Computed values

cubic Y2O3 (Ia-3), Ge on Y's site next to interstitial H, charge +2, C1 symmetry, local vibrational mode: the highest of 3 found about its light atoms, mainly a stretch of O-H by PBEsol at r²SCAN's lattice (remark: rough, as the stretch pulls hard on its neighbours) => harmonic vibrational wavenumber 3033 cm-1
hydroxylated α-cristobalite SiO2(101) (single silanols, 4.9 OH/nm²), gain peak (mostly the C-O stretch of O bonded to C and Hf) in the infrared difference spectrum (after less before, reacting groups only, field normal to the surface, 20 cm-1 line width) of the step O-HfCl3* + iPrOH → O-HfCl2(OiPr)* + HCl (earlier: HfCl4 binds at O-H and loses Cl as HCl), 1.6 nm² supercell by r²SCAN+rVV10 (remark: such values missed their lab check in r2SCAN+rVV10; the product may have lower forms) => ω_harm 1158 cm-1
Si(100)-(2×1), with one H on each dimer atom, band of the Si-H stretch of SiH bonded to three Si (4 modes per cell) at the reacting site after the step Si-H* + MoOCl4 → Si-MoOCl3* + HCl, 1.2 nm² cell by r²SCAN+rVV10 (remark: the product may have lower forms) => harmonic vibrational frequency (intensity-weighted average) 2185 cm-1, Morse-corrected vibrational frequency 2107 cm-1, harmonic frequency with H replaced by D 1572 cm-1
hydroxylated α-Al2O3(0001) with a bridging OH density of 15.3 nm⁻², band of the symmetric Hf-O stretch of O bonded to two Al and Hf (mixed with the skeletal bend at Al bonded to six O; bend of OH bonded to two Al and Hf; one mode per cell) at the reacting site before the step O-H* + (O)2HfCl2* → (O)3HfCl* + HCl (earlier: HfCl4 binds at O-H and loses Cl as HCl, then the grafted group loses Cl as HCl to another O-H), 1.4 nm² supercell by PBEsol (remark: such values missed their lab check in r2SCAN+rVV10) => ω_harm 849 cm-1
2H-MoS2, carbon atom occupying a sulfur lattice site complexed with a chlorine atom occupying a sulfur lattice site (C_S–Cl_S), 2H polytype, at the measured lattice, charge +1, C3v symmetry, local vibrational mode: the highest of 2 by PBEsol => harmonic vibrational wavenumber 628 cm-1
2H-WSe2, nitrogen atom occupying a selenium lattice site complexed with a rhenium atom occupying a tungsten lattice site (N_Se–Re_W), 2H polytype, at the measured lattice, charge 0, Cs symmetry, local vibrational mode: the highest of 4 by PBEsol => harmonic vibrational wavenumber 567 cm-1
Al(111) (clean), band of the Al-Cl stretch of Cl bonded to Al and Mo (2 modes per cell) at the reacting site after the step MoCl5 → MoCl4* + Cl*, 1.1 nm² supercell by rev-vdW-DF2 (remark: such values missed their lab check in r2SCAN+rVV10; the product may have lower forms) => harmonic vibrational frequency (intensity-weighted average) 316 cm-1
W(110) (clean), band of the rock of CH2 bonded to C and Ru (mixed with the rock of CH3 bonded to C; C-C stretch of CH3 bonded to C; the higher in wavenumber of 2 such; one mode per cell) at the reacting site after the step Ru(dmbd)(CO)3 → Ru(dmbd)(CO)2* + CO* (dmbd = 2,3-dimethylbutadiene), 1.1 nm² supercell by rev-vdW-DF2 (remark: such values missed their lab check in r2SCAN+rVV10; the product may have lower forms) => ω_harm 1169 cm-1
bare Mo(110), gain peak (mostly the umbrella of CH3 bonded to three Mo) in the infrared difference spectrum (after less before, reacting groups only, field normal to the surface, 20 cm-1 line width) of the step NMe2* → NMe* + CH3* (earlier: NMe2 is adsorbed alone), 1.1 nm² cell by r²SCAN+rVV10 (remark: such values missed their lab check in r2SCAN+rVV10; the product may have lower forms) => ω_harm 1253 cm-1
A-type La2O3, hydrogen interstitial complexed with interstitial oxygen (H_i–O_i), charge +1, at a 6-fold site of O, C1 symmetry, local vibrational mode: the 4th highest of 4, a bend or wag of H across its bond to O by r²SCAN (remark: may lie within the host's longitudinal optical band) => harmonic vibrational wavenumber 570 cm-1
ZnTe (F-43m), interstitial H, charge -1, C2v symmetry, local vibrational mode: the 2nd highest of 4 by HSE06 at r²SCAN's lattice => vibrational wavenumber in the harmonic approximation using a cell with 64 sites and a single k point 1043 cm-1
Ir(111) (clean), band of the twist of CH2 bonded to two C (mixed with the bend of CH bonded to two C and Ru; wag of CH2 bonded to C and Ir; the lower in wavenumber of 2 such; one mode per cell) at the reacting site after the step Ru(EtCp)2 → C14H17Ru* + H* (Ru(EtCp)2 dissociates at a C-H bond of an ethyl's CH3), 1.0 nm² supercell by PBEsol (remark: such values missed their lab check in r2SCAN+rVV10; the product may have lower forms) => ω_harm 1044 cm-1
hydroxylated m-ZrO2(001) with 7.5 bridging OH/nm², loss peak (mostly the bend of OH bonded to two Zr) in the infrared difference spectrum (after less before, reacting groups only, field normal to the surface, 20 cm-1 line width) of the step O-H* + MoO2Cl2 → O-MoO2Cl* + HCl, 1.1 nm² supercell by r²SCAN+rVV10 (remark: such values missed their lab check in r2SCAN+rVV10; the product may have lower forms) => ω_harm 1032 cm-1
amorphous InGaZnO4 with 6.9 OH per nm², band of the skeletal bend at SiH2 bonded to N and O (mixed with the skeletal bend at C bonded to three C and N; rock of CH3 bonded to C; one mode per cell) at the reacting site before the step O-SiH2(NHtBu)* + H2O → O-SiH2(OH)* + tBuNH2 (earlier: SiH2(NHtBu)2 binds at O-H and loses NHtBu as tBuNH2), 1.2 nm² cell by PBEsol (remark: such values missed their lab check in r2SCAN+rVV10; one small patch, and a learned potential made the glass) => ω_harm 496 cm-1
MgO, aluminum atom occupying a magnesium lattice site complexed with a boron atom occupying a magnesium lattice site (Al_Mg–B_Mg), charge +2, Cs symmetry, local vibrational mode: the 4th highest of 4 by r²SCAN (remark: its lab check passed, but had no case like this) => harmonic vibrational wavenumber 758 cm-1, harmonic wavenumber ν̃ after ¹¹B → ¹⁰B isotope substitution of the defect boron atom 779 cm-1
bare Ru(0001), band of the rock of CH3 bonded to C (mixed with the twist of CH2 bonded to C and Zn; wag of CH2 bonded to C and Zn; the 4th highest in wavenumber of 4 such; 2 modes per cell) at the reacting site before the step ZnEt* → Zn* + Et* (earlier: ZnEt2 dissociates at its bond to Et), 1.0 nm² cell by r²SCAN+rVV10 (remark: such values missed their lab check in r2SCAN+rVV10) => harmonic vibrational frequency (intensity-weighted average) 931 cm-1, harmonic frequency with H replaced by D 680 cm-1
bare Rh(111), band of the rock of CH3 bonded to Al (mixed with the Al-C stretch of CH3 bonded to Al; 2 modes per cell) at the reacting site before the step Cl* + AlMe2* → AlMe2Cl (earlier: AlMe2Cl monomer dissociates at its bond to Cl), 1.0 nm² cell by PBEsol (remark: such values missed their lab check in r2SCAN+rVV10) => harmonic vibrational frequency (intensity-weighted average) 637 cm-1
cubic CaF2, sodium atom occupying a calcium lattice site complexed with a hydrogen interstitial (Na_Ca–H_i), charge 0, C2v symmetry, local vibrational mode: the 4th highest of 4, mostly of atoms other than the defect's H and Na by r²SCAN => harmonic vibrational wavenumber 667 cm-1
GaN, beryllium atom occupying a gallium lattice site complexed with a silicon atom occupying a gallium lattice site (Be_Ga–Si_Ga), charge 0, Cs symmetry, local vibrational mode: the 3rd highest of 9, mainly a stretch of N-Si by r²SCAN (remark: may lie within the host's longitudinal optical band) => harmonic vibrational wavenumber 767 cm-1, ω_harm (defect ²⁸Si → ³⁰Si) 762 cm-1, harmonic vibrational frequency with one ¹⁴N atom 1.79 Å from the defect's Si replaced by ¹⁵N 755 cm-1
GaP, beryllium atom occupying a gallium lattice site (Be_Ga), charge -1, Td symmetry, local vibrational mode: the 3rd highest of 3, mostly of atoms other than the defect's Be, 3-fold degenerate, in a phonon gap by HSE06 at r²SCAN's lattice (remark: its lab check passed, but had no case like this) => vibrational wavenumber in the harmonic approximation using a cell with 64 sites and a single k point 289 cm-1
4H-SiC (P63mc), B on Si's site next to interstitial O, 4H polytype, charge -1, Cs symmetry, local vibrational mode: the 3rd highest of 5 by HSE06 at r²SCAN's lattice (remark: may lie within the host's longitudinal optical band) => harmonic vibrational wavenumber 1006 cm-1
zinc-blende ZnS(110) slab bearing two intact H2S, one SH and one H for every three surface Zn atoms, band of the symmetric Si-C stretch of CH3 bonded to Si (one mode per cell) at the reacting site after the step S-H* + SiMe3(NMe2) → S-SiMe3* + HNMe2, 1.2 nm² supercell by rev-vdW-DF2 (remark: the product may have lower forms) => ω_harm 611 cm-1
OH-covered monoclinic HfO2(-111) (2.3 terminal OH nm⁻², 2.3 bridging OH nm⁻²), gain peak (mostly the C-H stretch of CH bonded to two C and Hf; the higher in wavenumber of 2 such) in the infrared difference spectrum (after less before, reacting groups only, field normal to the surface, 20 cm-1 line width) of the step O-H* + HfCp2Cl2 → O-Hf(C5H5)2Cl* + HCl, 1.3 nm² supercell by r²SCAN+rVV10 (remark: such values missed their lab check in r2SCAN+rVV10; other bonds also changed, which the equation doesn't show; the product may have lower forms) => ω_harm 3232 cm-1
HfZrO4 (Pc), Ti on Hf's site next to interstitial H, polar orthorhombic phase, Hf and Zr in alternate (001) planes, charge 0, C1 symmetry, local vibrational mode: the 3rd highest of 3, a bend or wag of H across its bond to O by RPBE at r²SCAN's lattice (remark: may lie within the host's longitudinal optical band) => harmonic vibrational wavenumber 787 cm-1
2H-WS2 (P63/mmc), C on S's site next to a vacancy of W, 2H polytype, at the measured lattice, charge 0, C1 symmetry, local vibrational mode: the 5th highest of 6, mostly of atoms other than the defect's C, in a phonon gap by r²SCAN (remark: its lab check passed, but had no case like this) => harmonic vibrational wavenumber 276 cm-1, vibrational frequency in the harmonic approximation with the defect's C labelled as ¹³C rather than ¹²C 276 cm-1, vibrational frequency in the harmonic approximation with one sulfur-32 atom 1.80 Å from the defect's carbon replaced by sulfur-34 273 cm-1
C (Fd-3m), substitutional sulfur impurity complexed with a hydrogen interstitial (S_C–H_i), charge 0, Cs symmetry, local vibrational mode: the highest of 3, mainly a stretch of S-H by r²SCAN => harmonic vibrational wavenumber 3140 cm-1, harmonic frequency with the defect's H replaced by D 2247 cm-1, vibrational frequency in the harmonic approximation with one sulfur-32 atom 1.28 Å from the defect's hydrogen replaced by sulfur-34 3138 cm-1
Si0.75Ge0.25(001)-2×1 (clean), band of the wag of AsH2 bonded to Si (one mode per cell) at the reacting site after the step AsH3(g) → AsH2* + H* (at the two atoms of one dimer (bare Si and bare Si)), 2.4 nm² supercell by r²SCAN+rVV10 (remark: the product may have lower forms) => ω_harm 595 cm-1, harmonic frequency with H replaced by D 443 cm-1
(SH + H)/Ge(100)-(2×1) with one pair on every dimer and all pairs oriented alike along the row, gain peak (mostly the antisymmetric C-H stretch of CH3 bonded to N; the lower in wavenumber of 2 such) in the infrared difference spectrum (after less before, reacting groups only, field normal to the surface, 20 cm-1 line width) of the step S-H* + Hf(NMe2)4 → S-Hf(NMe2)3* + HNMe2, 1.3 nm² supercell by r²SCAN+rVV10 (remark: the product may have lower forms) => ω_harm 2984 cm-1
β-Si3N4(10-10) with 4.5 NH2 and 4.5 NH per nm², band of the scissor of NH2 bonded to Si (2 modes per cell) at the reacting site before the step N-H* + SiMe3(NMe2) → N-SiMe3* + HNMe2, 1.3 nm² cell by rev-vdW-DF2 (remark: such values missed their lab check in r2SCAN+rVV10) => harmonic vibrational frequency (intensity-weighted average) 1542 cm-1
AlN, interstitial nitrogen complexed with interstitial nitrogen (N_i–N_i), charge +2, Cs symmetry, local vibrational mode: the highest of 4, shared by the defect's N and N by PBEsol at r²SCAN's lattice => harmonic vibrational wavenumber 1429 cm-1
InP, carbon atom occupying a phosphorus lattice site complexed with antisite phosphorus on the indium sublattice (C_P–P_In), charge -1, C3v symmetry, local vibrational mode: the highest of 6, mainly a stretch of P-C by HSE06 at r²SCAN's lattice => vibrational wavenumber in the harmonic approximation using a cell with 64 sites and a single k point 804 cm-1
Co(0001) (clean), band of the bend of CH bonded to two C and Co (the 3rd highest in wavenumber of 3 such; 2 modes per cell) at the reacting site after the step aniline → NHPh* + H* (aniline dissociates at a bond to H), 0.8 nm² supercell by r²SCAN+rVV10 (remark: such values missed their lab check in r2SCAN+rVV10; the product may have lower forms) => harmonic vibrational frequency (intensity-weighted average) 741 cm-1